Calculated properties

indium zinc oxide (amorphous, 1 In per 1 Zn), In atom (bonded to 5 O and 1 H; to 5 O without the defect; 1.93 Å from the defect) at an O vacancy holding two H (charge 0; as two H on metals; the missing O was bonded to 3 In; nearest metals In at 1.9 Å, In at 2.3 Å, In at 2.4 Å, Zn at 3.2 Å and Zn at 3.3 Å) | LAK on r2SCAN geometries (remark: such values missed their lab check, which had only other elements; a learned potential made the glass; includes a lasting rearrangement of the glass) | ¹¹⁵In NMR quadrupolar coupling parameter C_Q: 214 MHz
indium gallium oxide (amorphous, 1 In per 2 Ga), In atom (bonded to 5 O; 3.40 Å from the defect) at interstitial H (charge -1; as a hydroxyl; nearest metals Ga at 2.5 Å, Ga at 2.6 Å, In at 2.9 Å, In at 3.1 Å and Ga at 3.3 Å) | r2SCAN (remark: such values missed their lab check, which had only other elements; a learned potential made the glass; it may ionize in a larger cell; metals trap two of the electrons, and in HSE06 such forms are almost never as stable as charge +1) | ¹¹⁵In NMR quadrupolar coupling parameter C_Q: -212 MHz | EFG asymmetry parameter η: 0.84
amorphous indium gallium zinc oxide with an atomic ratio of In:Ga:Zn = 4:1:1, In atom (bonded to 6 O; 3.95 Å from the defect) at an O vacancy (charge 0; the missing O was bonded to 3 In; nearest metals In at 1.5 Å, In at 2.3 Å, In at 2.8 Å, In at 3.8 Å and In at 3.9 Å) | HSE06 on r2SCAN geometries (remark: such values missed their lab check, which had only other elements; a learned potential made the glass; includes a lasting rearrangement of the glass) | ¹¹⁵In NMR quadrupolar coupling parameter C_Q: -102 MHz
amorphous In-Ga oxide (In:Ga = 1:5), In atom (bonded to 5 O; 3.90 Å from the defect) at interstitial H (charge -1; as a hydroxyl; nearest metals Ga at 2.3 Å, Ga at 2.5 Å, Ga at 2.6 Å, Ga at 2.7 Å and Ga at 2.9 Å) | HSE06 on r2SCAN geometries (remark: such values missed their lab check, which had only other elements; a learned potential made the glass; metals trap two of the electrons, and in HSE06 such forms are almost never as stable as charge +1; includes a lasting rearrangement of the glass) | ¹¹⁵In NMR quadrupolar coupling parameter C_Q: -268 MHz
amorphous In2O3, In atom (bonded to 5 O; to 6 O without the defect; 2.55 Å from the defect) at an O vacancy holding one H (charge +1; as H on metal; the missing O was bonded to 4 In; nearest metals In at 2.2 Å, In at 2.3 Å, In at 2.3 Å, In at 2.6 Å and In at 3.9 Å) | LAK on r2SCAN geometries (remark: such values missed their lab check, which had only other elements; a learned potential made the glass) | ¹¹⁵In NMR quadrupolar coupling parameter C_Q: -277 MHz
amorphous indium gallium zinc oxide with an atomic ratio of In:Ga:Zn = 3:1:1, In atom (bonded to 5 O and 1 H; to 6 O without the defect; 2.32 Å from the defect) at an O vacancy holding one H (charge +1; as H on metal; the missing O was bonded to 2 In, 1 Ga and 1 Zn; nearest metals Ga at 1.8 Å, Zn at 2.3 Å, In at 2.6 Å, In at 2.9 Å and In at 3.1 Å) | HSE06 on r2SCAN geometries (remark: such values missed their lab check, which had only other elements; a learned potential made the glass) | ¹¹⁵In NMR quadrupolar coupling parameter C_Q: -276 MHz
amorphous In-Ga-Zn oxide (In:Ga:Zn = 1:3:6), In atom (bonded to 4 O; 3.65 Å from the defect) at an O vacancy with one H 4.0 Å away (charge -1; as H on metal; the missing O was bonded to 2 Ga and 2 Zn; the metals nearest to the vacant site are Ga at 1.3 Å, Zn at 1.8 Å, Zn at 2.0 Å, Zn at 3.1 Å and Ga at 3.6 Å) | HSE06 on r2SCAN geometries (remark: such values missed their lab check, which had only other elements; a learned potential made the glass; metals trap two of the electrons, and in HSE06 such forms are almost never as stable as charge +1; includes a lasting rearrangement of the glass) | ¹¹⁵In NMR quadrupolar coupling parameter C_Q: -242 MHz
indium gallium oxide (amorphous, 1 In per 1 Ga), In atom (neighbours O at 2.15, 2.15, 2.16, 2.26, 2.30 and 2.37 Å; nearest metal Ga at 3.04 Å; 3.56 Å from the defect) at interstitial H (charge +1; as a hydroxyl; nearest metals Ga at 2.4 Å, Ga at 2.4 Å, In at 2.8 Å, In at 2.9 Å and Ga at 3.0 Å) | r2SCAN (remark: such values missed their lab check, which had only other elements; a learned potential made the glass; includes a lasting rearrangement of the glass) | ¹¹⁵In NMR quadrupolar coupling parameter C_Q: 132 MHz | EFG asymmetry parameter η: 0.83
amorphous In-Ga oxide (In:Ga = 2:1), In atom (bonded to 5 O; to 6 O without the defect; 2.28 Å from the defect) at an O vacancy (charge +2; the missing O was bonded to 2 In and 1 Ga; nearest metals Ga at 2.1 Å, In at 2.3 Å, In at 2.4 Å, In at 3.4 Å and In at 3.6 Å) | HSE06 on r2SCAN geometries (remark: such values missed their lab check, which had only other elements; a learned potential made the glass) | ¹¹⁵In NMR quadrupolar coupling parameter C_Q: 117 MHz
amorphous indium gallium zinc oxide with an atomic ratio of In:Ga:Zn = 1:4:1, In atom (bonded to 6 O; 3.72 Å from the defect) at an O vacancy holding one H (charge -1; as H on metal; the missing O was bonded to 1 In, 2 Ga and 1 Zn; nearest metals Zn at 2.1 Å, In at 2.2 Å, Ga at 2.2 Å, Ga at 2.8 Å and Zn at 3.1 Å) | LAK on r2SCAN geometries (remark: such values missed their lab check, which had only other elements; a learned potential made the glass; it may ionize in a larger cell; metals trap two of the electrons, and in HSE06 such forms are almost never as stable as charge +1) | ¹¹⁵In NMR quadrupolar coupling parameter C_Q: -43 MHz
amorphous indium gallium zinc oxide with an atomic ratio of In:Ga:Zn = 4:2:3, In atom (bonded to 4 O; to 5 O without the defect; 2.38 Å from the defect) at an O vacancy with one H 3.5 Å away (charge -1; as H on metal; the missing O was bonded to 3 In and 1 Zn; the metals nearest to the vacant site are In at 1.9 Å, In at 2.2 Å, In at 2.2 Å, In at 2.4 Å and Zn at 2.9 Å) | LAK on r2SCAN geometries (remark: such values missed their lab check, which had only other elements; a learned potential made the glass; it may ionize in a larger cell; metals trap two of the electrons, and in HSE06 such forms are almost never as stable as charge +1) | ¹¹⁵In NMR quadrupolar coupling parameter C_Q: 167 MHz
indium zinc oxide (amorphous, 2 In per 1 Zn), In atom (bonded to 6 O; 3.00 Å from the defect) at an O vacancy holding two H (charge 0; as two H on metals; the missing O was bonded to 4 In; nearest metals In at 1.9 Å, In at 2.1 Å, In at 2.4 Å, In at 2.6 Å and In at 3.4 Å) | LAK on r2SCAN geometries (remark: such values missed their lab check, which had only other elements; a learned potential made the glass) | ¹¹⁵In NMR quadrupolar coupling parameter C_Q: 148 MHz